Calculated properties

Au(111) surface carrying 4.6 adsorbed oxygen atoms per nm², with no termination before adsorption, in-plane supercell area: 0.87 nm2
functional: r2SCAN+rVV10
remark: a rebuilt layer, which a real surface needn't reach; from a provisional projection
⟨ICOHP⟩ of O–Au bonds, added O bound to 3 Au: -2.63 eV
mean O-Au bond order (ICOBI) for added O bonded to 3 Au: 0.38

reaction Al(CH<sub>3</sub>)<sub>2</sub>Cl* → Al(CH<sub>3</sub>)<sub>2</sub>* + Cl* on Al-terminated Al<sub>3</sub>Ta(110) precovered with 8.6 CH<sub>3</sub>O per nm², periodic surface cell of 1.4 square nanometres
functional: rev-vdW-DF2
remark: this method missed its lab check on clean surfaces' barriers; an adsorbed state may be short-lived; the layer has a lower arrangement that the search missed; the saddle has no imaginary mode on a rigid slab; the surface itself rearranges; the layer rearranges into a higher form than its reference, and a lower one may exist
forward barrier E<sub>a</sub>,fwd, referenced to the adsorbed reactant: 2.04 eV

C (Fd-3m), Be on C's site next to Sn on C's site, charge +1, spin 1/2, about Cs symmetry, nucleus: Sn with 6 C at 1.97 to 2.28 Å and 1 Be at 2.08 Å, part of the defect, 2.0 Å from the atom with the most spin
functional: HSE06
remark: the isotropic part lacks core polarization
smallest-magnitude principal value of the ¹¹⁹Sn hyperfine tensor: 649 MHz
A(¹¹⁹Sn) principal value (middle in magnitude): 868 MHz
largest-magnitude principal value of the ¹¹⁹Sn hyperfine tensor: 913 MHz

extra Y atom in hydrogenated amorphous silicon carbide (SiC:H) with 42% H, for q = +1, averaged over cells with only the lowest-energy site of each counted
functional: r2SCAN
remark: the glass is a bond-switching model
net magnetic moment (spin): 0.0 μ_B

indium zinc oxide (amorphous, 5 In per 1 Zn), O atom (bonded to 2 In and 1 Zn at 1.92 to 2.21 Å), undefected host, quenched structure no. 6
functional: LAK on r2SCAN geometries
remark: such values missed their lab check; a learned potential made the glass
oxygen-17 quadrupolar coupling C_Q: 1.91 MHz

OH-terminated amorphous InGaZnO<sub>4</sub> (6.9 OH nm⁻²), band of the bend of OH bonded to Al (one mode per cell) at the reacting site after the step O-AlMe(OiPr)* + H2O → O-Al(OH)(OiPr)* + CH4 (earlier: AlMe2(OiPr) monomer binds at O-H and loses Me as CH4), slab model with a cell area of 1.2 nm²
functional: PBEsol
remark: not checked against measurements; one small patch, and a learned potential made the glass; the product may have lower forms; rough, from few k-points
sum of the two in-plane components of the infrared intensity per cell: 5.1 km/mol

bare W(110), surface W atom (bonded to 10 W, and to C of the adsorbate; level with the adsorbate-free surface's top heavy atom; one of 4 alike) beside reacted CF3 (split into CF (on W) and 2 × F (on W)), coverage 0.88 per nm²
functional: r2SCAN on r2SCAN+rVV10 geometries
remark: other products may be lower
Bader atomic charge q(W) in the electronic ground state: 0.29 e
final-state Bader charge of W, including the core-hole charge: -0.31 e
range of initial-state W 4f7/2 core-level shifts among like atoms (max − min): 0.19 eV

CaF<sub>2</sub> (Fm-3m), carbon replacing fluorine
functional: r2SCAN with HSE06 band edges
remark: an unsure finite-size correction; the host's gap may be too narrow
(5+/3+) level relative to the valence band maximum: 2.30 eV
(5+/3+) level's depth below the conduction band minimum: 7.14 eV
(3+/2+) level relative to the valence band maximum: 3.24 eV
(3+/2+) level's depth below the conduction band minimum: 6.21 eV

OH-terminated amorphous SiO<sub>2</sub> (4.1 OH nm⁻²), band of the Si-O stretch of OH bonded to Si (mixed with the bend of OH bonded to Si; motion of the slab's own bonds; the highest in wavenumber of 3 such; one mode per cell) at the reacting site before the step O-H* + O-SiMe2(NMe2)* → (O)2SiMe2* + HNMe2 (earlier: SiMe2(NMe2)2 binds at O-H and loses NMe2 as HNMe2), slab model with a cell area of 1.5 nm²
functional: r2SCAN+rVV10
remark: not checked against measurements; one small patch, and a learned potential made the glass
infrared intensity per cell for polarization perpendicular to the surface: 0.0 km/mol

Hf-N cleavage by aqueous HF<sub>2</sub>⁻ etchant on surface-oxidized Hf nitride (surface cluster model HfF<sub>3</sub>-NH<sub>2</sub>), with 3 extra explicit water molecules and 1 M etchant, route where the new group first attaches to the metal
functional: PBE0-D3(BJ)/SMD//B3LYP-D4
remark: this method missed its lab check; includes the metal's uptake of water; the metal may hold too few waters
G<sub>rel</sub> of the reactant complex (RC) at 25 °C, with the infinitely separated reactants set to zero: -138.8 kJ mol⁻¹
activation free energy ΔG‡ from the isolated reactants to TS1 at 25 °C (H transfer with formation of the Hf-F bond): -106.5 kJ mol⁻¹
free energy of intermediate 1 (bond not yet cleaved, new ligand other than water bound to the metal) at 25 °C with respect to the separated reactants: -173.4 kJ mol⁻¹
relative free energy of TS2 at 25 °C (Hf-F bond formation, separated reactants taken as zero): -140.8 kJ mol⁻¹
relative free energy of the bond-intact second intermediate bearing a new non-aqua ligand on the metal (25 °C, sum of isolated reactants set to zero): -205.4 kJ mol⁻¹
Gibbs free energy change from the isolated reactants to transition state 3 (hafnium–nitrogen bond scission) at 25 °C: -154.7 kJ mol⁻¹

gallium zinc oxide (amorphous, 5 Ga per 1 Zn), Ga atom (with a share of the trapped electrons; neighbours O at 1.90, 1.93 and 1.95 Å; nearest metal Ga at 2.41 Å; 3.92 Å from the defect) at interstitial H (charge -1; as a hydroxyl; nearest metals Zn at 2.5 Å, Ga at 2.5 Å, Ga at 2.6 Å, Ga at 2.6 Å and Ga at 2.8 Å)
functional: HSE06 ΔSCF on r2SCAN geometries
remark: not checked against measurements; a learned potential made the glass; metals trap two of the electrons; without the cell's charged background, about 0.2 eV higher per unit of positive charge
Ga 2p binding energy relative to the average for gallium in the defect-free film: -0.34 eV

p(2×2)-reconstructed Si(100) (initially bare, buckled dimers) after an uptake of 13.5 F atoms nm⁻², one impact of a neutral 25 eV Ne atom, impinging normally, impact parameters 0.72 Å (F, 1.0 Å above the top) and 1.81 Å (Si, 0.2 Å below the top), slab 0 K, at the peak-force instant for the projectile
functional: RPBE on r2SCAN geometries
remark: not checked against measurements; one trajectory, not a mean
P.E. w.r.t. the resting slab and a non-interacting projectile: 9.72 eV

a single Au adatom on bare WC(0001), ending in W
functional: transition-state theory on RPBE with r2SCAN+rVV10's prefactor
remark: the same calculation in r2SCAN+rVV10 missed its lab check on barriers
single-path hopping rate in the most favorable direction at 25 °C: 3.5e+08 s⁻¹
single-path hopping rate in the most favorable direction at 100 °C: 1.9e+09 s⁻¹
single-path hopping rate in the most favorable direction at 250 °C: 1.3e+10 s⁻¹
single-path hopping rate in the most favorable direction at 400 °C: 3.7e+10 s⁻¹

reaction Zr(N(CH3)2)3(Cp)* → Zr(CH3NCH2)(N(CH3)2)2(Cp)* + H* on Al-terminated D023-ZrAl3(110)
functional: RPBE//rev-vdW-DF2
remark: this method puts whole depositions too far uphill
reaction energy E<sub>rxn</sub>, non-interacting separate adsorbates: -0.22 eV

luzonite Ga<sub>0.75</sub>Al<sub>0.25</sub>As (P-43m), palladium interstitial defect, alloy with ordered site occupancies
functional: DD-RSH-CAM
remark: a lower state may be missing; less sure for a partly filled d or f shell; this method missed its lab check
(+/0) level relative to the valence band maximum: 0.18 eV
(+/0) level's depth below the conduction band minimum: 1.71 eV

the reaction [CH3][N]1[Si]2[N]([CH3])[C]12[CH3]* → cyclo[C(CH3)(NCH3)N(CH3)Si]* on Co(0001)
functional: rev-vdW-DF2
remark: this method missed its lab check; further bonds break past the saddle; the top lies below the separated reactants or products
forward barrier E<sub>a</sub>,fwd, referenced to the adsorbed reactant: 0.53 eV

CH<sub>2</sub>CH<sub>2</sub>I adsorbed on (111)-oriented iridium after prior adsorption of 1.9 C₅H₅ groups per nm², periodic surface cell of 1.61 square nanometres
functional: optB88-vdW//rev-vdW-DF2
remark: the same calculation in rev-vdW-DF2 missed its lab check on clean surfaces; the layer has a lower arrangement that the search missed
formation energy (gas-phase references: CH<sub>4</sub>, HI, H<sub>2</sub>): 0.60 eV

the aqueous cleavage of the Si-Br bond of Si(SiH3)3-Br (a cluster model of silicon after a halogen's etch) by acid hydrolysis with H3O⁺, 3 further explicit waters, etchant at 1 mol/L, associative path
functional: r2SCAN-D4/SMD//B3LYP-D4
remark: this method missed its lab check; rough, as its top isn't a saddle; probably too high, as the hydronium must stay beside the bond
log10 of the Eyring rate constant per bond (s⁻¹) at 25 °C and 1 M etchant: -1.9

reaction Ni(Me-amd)2* → Ni(CH3NC(CH3)NCH2)(Me-amd)* + H* on Ni/Si-terminated NiSi(111) precovered with 3.9 CH3 per nm², 1.54 nm² cell, Me-amd: N,N'-dimethylacetamidinate
functional: harmonic transition-state theory on r2SCAN+rVV10//rev-vdW-DF2
remark: the same calculation in rev-vdW-DF2 missed its lab check on clean surfaces' barriers; the layer rearranges into a higher form than its reference, and a lower one may exist; may be too fast, as any rise to the separated fragments isn't counted
log10 of the forward rate coefficient in s⁻¹ at 200 °C: 4.7
log10 of the forward rate coefficient in s⁻¹ at 300 °C: 6.0
log10 of the forward rate coefficient in s⁻¹ at 400 °C: 7.0
log10(s<sub>r</sub>) at 300 °C, with s<sub>r</sub> the reactive sticking coefficient without blocking by the layer: 0.0

ordered Ga<sub>0.125</sub>Al<sub>0.875</sub>N (Cm), gold replacing aluminum, chemically ordered alloy, 2a site, 4 N neighbors, mean bond length 1.90 Å
functional: r2SCAN with HSE06 band edges
remark: spin-orbit coupling matters here, and is left out; less sure for a partly filled d or f shell; the host's gap may be too narrow
(+/0) level relative to the valence band maximum: 1.29 eV
(+/0) level's depth below the conduction band minimum: 3.94 eV
(0/-) level relative to the valence band maximum: 2.14 eV
(0/-) level's depth below the conduction band minimum: 3.09 eV
(-/2-) level relative to the valence band maximum: 2.90 eV
(-/2-) level's depth below the conduction band minimum: 2.33 eV

NbSi<sub>2</sub> (P6<sub>2</sub>22), Ir in solid solution, chemical-potential range limited by precipitation of the pure elements or by vacancies forming spontaneously, without other compounds as competing phases
functional: RPBE on r2SCAN geometries
remark: not checked against measurements
equilibrium activation energy for diffusion by the interstitial mechanism, relative to its most stable site (Nb-rich limit): 3.49 eV
equilibrium activation energy for diffusion by the interstitial mechanism, relative to its most stable site (Si-rich limit): 4.34 eV

gaseous GaCl2(hmds), name: (bis(trimethylsilyl)amido)dichlorogallium
functional: ωB97M-V//ωB97X-D3(BJ)
cation relaxation energy (E<sub>relaxed</sub> − E<sub>neutral</sub> geometry): -0.56 eV

gaseous FeCl2(CO)4, name: tetracarbonyldichloroiron
functional: binary-encounter-Bethe (BEB) theory on Hartree-Fock orbitals with an ωB97M-V threshold
remark: not checked against measurements
total electron impact ionisation cross-section at 10 eV: 0.0688 Å²
total electron impact ionisation cross-section at 12 eV: 0.499 Å²
total electron impact ionisation cross-section at 15 eV: 2.37 Å²
total electron impact ionisation cross-section at 20 eV: 5.40 Å²
total electron impact ionisation cross-section at 30 eV: 11.3 Å²

Cu (Fm-3m), ordered alloy with In substituting for 1 of 16 Cu atoms, Cu<sub>15</sub>In, no net charge, symmetry Im-3m, stretched along [110], other stresses zero
functional: PBEsol
true tensile stress at 10% strain: 3.31 GPa